Mn substituting for Si at the (011) twin boundary in MnP-type NiSi, one solute atom per 0.66 nm²
functional: GGA-PBEsol
remark: not checked against measurements
energy of the solute at its most stable segregation site minus that on a substitutional site in bulk NiSi: 0.15 eV